compound; symmetry; system; method; remark; result
YAuAl; Pnma; r2SCAN cell and atomic positions, with c > a > b; LAK; -; ballistic conductance per unit area across the (111) plane 0.476 ×10¹⁵ S/m²
bare NiSi(010), in the setting Pnma, whose b is the shortest axis; -; "Si atom (in SiH3; bonded to 3 H, and to 2 Ni and Si of the surface) of reacted SiH3Cl (split into SiH3 (on Ni and Si) and Cl (on Si)), coverage 0.89 per nm²"; RPBE ΔSCF on r²SCAN+rVV10 geometries; "not checked against measurements; the thin slab distorts; the surface is metastable, as it has a lower form; other products may be lower"; Si 2p3/2 core-electron binding energy shift (ΔCEBE) relative to Si attached to 3 H and Cl in an isolated SiH3Cl molecule, once the adsorbate-free surface's work function is added -3.31 eV
Si(110), with one H on each top Si atom; -; "reaction BuSH → SBu* + H* (by S-H scission, opening one of the surface's Si-Si bonds; BuSH = butanethiol), 1.25 nm² cell, gas at 10 Pa"; transition-state theory on ωB97M-V//r²SCAN+rVV10; "r2SCAN+rVV10 missed its lab check on sticking probabilities; the product can fall back, so it assumes a further step that takes 1 s"; "common logarithm of the net per-site reaction rate in s⁻¹ at 150 °C, competition from other reactions ignored -17.2; common logarithm of the net per-site reaction rate in s⁻¹ at 250 °C, competition from other reactions ignored -14.1; common logarithm of the net per-site reaction rate in s⁻¹ at 350 °C, competition from other reactions ignored -12.0; common logarithm of the net per-site reaction rate in s⁻¹ at 450 °C, competition from other reactions ignored -11.2"
Ga2O3; C2/m; β-Ga₂O₃ prototype, setting b < c < a, β = 104°, tensile axis ∥ [101], other σ_ij = 0; DFT-PBEsol; not checked against measurements; engineering tensile strain at peak stress 11.3 %
O-vacancy defect near the interface of an amorphous SiO2 film on amorphous InGaZnO4 (model #2); -; 0.5 Å into the amorphous SiO2 from interface 2, total charge +1, reaction: H in the O vacancy → the vacancy + H on a nearby anion; DFT (r2SCAN); "one path at one site in one model; not checked against measurements"; forward barrier height 2.72 eV
layered Al-doped Pca2₁ ZrO2, Al on 6.25% of cation sites filling adjacent cation planes ⊥ b in turn, with compensating vacancies on 1.56% of O sites; -; zero external stress, Zr30Al2O63 periodic cell, one domain, index 1 for the long axis and 3 for the polar axis, pointing along P relative to fluorite; DFT (r2SCAN); not checked against measurements; "elastic stiffness constant C11 287 GPa; elastic stiffness constant C22 379 GPa; elastic stiffness constant C33 383 GPa; elastic stiffness constant C23 128 GPa; elastic stiffness constant C13 86 GPa; elastic stiffness constant C12 119 GPa"
monoclinic HfO2; -; substitutional Co on the Hf site, charge +1, spin 1, about C1 symmetry, nucleus: Co with 6 O at 1.83 to 2.06 Å, part of the defect and with the most spin; PBEsol on HSE06 geometries; "transition-metal guests' couplings missed their lab check; a lower, rearranged state exists; the ground state is unsure; another electronic state than HSE06's; the orbital term is left out, and may be large"; "isotropic hyperfine coupling constant of ⁵⁹Co -86.5 MHz; ⁵⁹Co anisotropic HFCC T (A_∥ = a_iso + 2T) -12.7 MHz"
reactant adduct of the vapor-phase abstraction step IrCl3 + H → IrCl2 + HCl; -; quartet state; r²SCAN-D4//ωB97X-D3(BJ); "not checked against measurements; strong spin-orbit coupling is left out"; H − H(separated reactants) at 298 K -238.9 kJ/mol
bare amorphous InGaZnO4; -; "C atom (in C4H10Al; bonded to 3 H and C; C-C 1.54 Å) of reacted AlEt3 (split into C4H10Al (on O) and C2H5 (on Ga)), coverage 0.86 per nm²"; r²SCAN ΔSCF on r²SCAN+rVV10 geometries; "its lab check passed, but had no case like this; one small patch, and a learned potential made the glass; other products may be lower"; C 1s binding energy (referenced to the vacuum level of the adsorbate-free surface, calibrated to one measured line) 290.25 eV
CuAl2; I4/mcm; V_Cu–P complex, 2 Cu and 8 Al around the phosphorus atom; RPBE on rescaled r²SCAN geometries; not checked against measurements; "interstitial P–vacancy binding energy without zero-point correction (positive = attractive) 1.08 eV; energy released when the vacancy captures an interstitial P atom (positive if exothermic, with r²SCAN zero-point correction) 1.10 eV"
the aqueous half-reaction [Co(C2H7NO)(H2O)4]³⁺ + e⁻ ⇌ [Co(C2H7NO)(H2O)4]²⁺; -; ligand, in any protonation state: ethanolamine; ωB97M-V/C-PCM//B3LYP-D4 with no outer waters and a literature proton hydration energy; the same calculation in ωB97M-V/SMD missed its lab check; standard half-cell reduction potential versus SHE 2.92 V
the reactant complex of the gas-phase protolysis ScBr3 + HI → ScBr2I + HBr; -; singlet; PW6B95-D3(BJ)//ωB97X-D3(BJ); not checked against measurements; H − H(separated reactants) at 298 K -57.9 kJ/mol
the reaction W(CH3)* → W(CH2)* + H* on W(110); -; -; harmonic transition-state theory on optB88-vdW//rev-vdW-DF2; the same calculation in rev-vdW-DF2 missed its lab check on barriers; "log10(k_1/s⁻¹), forward step, T = 200 °C 7.5; log10(k_1/s⁻¹), forward step, T = 300 °C 8.2; log10(k_1/s⁻¹), forward step, T = 400 °C 8.6; log10 of the reverse rate constant in s⁻¹ at 300 °C, per site at unit coverages 6.5"
the reaction Rh(Me-amd)* + O* → Rh* + CH3NC(CH3)(O)NCH3* on Rh(111); -; Me-amd: N,N'-dimethylacetamidinate; rev-vdW-DF2; this method puts whole depositions too far uphill; energy change of the surface reaction, each species adsorbed on its own 1.02 eV
gaseous IrOCl3⁺; -; doublet, cation of: trichlorooxoiridium; ωB97X-D3(BJ); -; "Ir–O distance 1.656 Å; minimum Ir–Cl distance between central atom and ligand 2.157 Å; maximum Ir–Cl distance (central atom to ligand) 2.186 Å; narrowest Cl–Ir–Cl angle 96 °; θ_max(Cl–Ir–Cl) 113 °; smallest Cl–Ir–O valence angle 108 °"
C at the coincidence interface of Ru(0001) with two sheets of graphene; -; one solute atom per 0.82 nm², matched at 13:16 surface cells, rotated by 13.9°, graphene strained by -1% and -1%; r²SCAN+rVV10; "the same calculation in r2SCAN missed its lab check; an idealized interface, with no sites tried inside the graphene; may not be fully relaxed"; "Rice-Wang change in cleavage work per impurity atom (negative when embrittling), impurity left on the Ru side of the cleaved interface -1.50 eV; segregation-induced change in ideal work of fracture per unit area, solute ending up on the Ru fracture surface -0.29 J/m^2"
gaseous AlCl2(NHMe); -; name: dichloro(methylamido)aluminium; binary-encounter-Bethe (BEB) theory on Hartree-Fock orbitals with an ωB97M-V threshold; not checked against measurements; "electron-impact TICS at 70 eV 13.6 Å²; electron-impact TICS at 100 eV 13.1 Å²; electron-impact TICS at 200 eV 10.2 Å²; electron-impact TICS at 500 eV 5.91 Å²; electron-impact TICS at 1000 eV 3.56 Å²"
PdAl2; Fm-3m; -; rev-vdW-DF2; -; cell volume per atom 17.3 Å3/atom
SiO2 on Si(001); -; "O atom (bonded to 2 Si at 1.60 to 1.62 Å with an angle of 143°; 3.8 Å from the defect's centre; 0.1 Å into the Si from the interface) at N on Si's site with added H (charge 0; 3.5 Å into the Si from the interface) in a stack"; r²SCAN ΔSCF on HSE06 geometries; "atoms' shifts narrowly missed their lab check; one small model of the interface"; O 1s CLS vs. the same atom with the defect absent -0.04 eV
SiO2(101) surface (α-cristobalite) bearing 4.9 OH/nm² as single silanols; -; "reaction O-Hf(C5H5)(NMe2)2* + NH3 → O-Hf(C5H5)(NH2)(NMe2)* + HNMe2 (co-reactant's ligand exchange; following O-H* + HfCp(NMe2)3 → O-Hf(C5H5)(NMe2)2* + HNMe2; the grafted Hf is bonded to one O of the surface), in-plane supercell area 1.63 nm²"; transition-state theory on r²SCAN+rVV10; "this method missed its lab check on barriers; a higher saddle may lie on the way; a lower path may exist"; "log10(rate/s⁻¹) per free site from the gas at 1 Torr, 100 °C -3.2; log10(rate/s⁻¹) per free site from the gas at 1 Torr, 200 °C -2.1; log10(rate/s⁻¹) per free site from the gas at 1 Torr, 300 °C -1.4; log10(rate/s⁻¹) per free site from the gas at 1 Torr, 400 °C -0.8; log10 k (s⁻¹) for barrier crossing from the adsorbed state, 100 °C -1.7; log10 k (s⁻¹) for barrier crossing from the adsorbed state, 200 °C 1.3"
Hf0.75Zr0.25O2 (polar orthorhombic Pca2₁) doped with La on 6.25% of the cation sublattice and charge-balanced by vacancies on 1.56% of O sites; -; unstressed, one Hf23Zr7La2O63 special quasi-random structure, single-domain, long axis labelled 1, positive 3 along the polarization relative to the fluorite parent phase; r²SCAN+rVV10; -; "frozen-ion piezoelectric stress coefficient e33 0.59 C m⁻²; e33 − e33^(0), with e33^(0) the clamped-ion term -2.07 C m⁻²; clamped-ion elastic modulus C33 429 GPa"
the reaction Mo(CH2CHCHCH2)(CH2CHCCH2)* → Mo(CH2CHCHCH2)* + CH2CHCCH2* on Mo(110); -; -; optB88-vdW//rev-vdW-DF2; "the same calculation in rev-vdW-DF2 missed its lab check; the barrier may be far too high, as the path may not begin at the reactant's lowest pose"; forward barrier E_a,fwd, referenced to the adsorbed reactant 1.07 eV
carbon diffusion in bulk face-centered cubic silver; -; -; DFT-PBEsol; the same calculation in r2SCAN missed its lab check; E_a (diffusion, incl. any defect formation) 0.94 eV
GeCl4 on Ru(0001) precovered with 0.25 ML O in hcp sites, (2×2) cell; -; adsorbed as the whole molecule, 0.99 per square nanometre; r²SCAN+rVV10; at best metastable, as a reacted form is lower in r2SCAN+rVV10; "shortest bond from adsorbate Cl to surface Ru 2.52 Å; largest change in Ge-Cl bond length on adsorption 0.085 Å"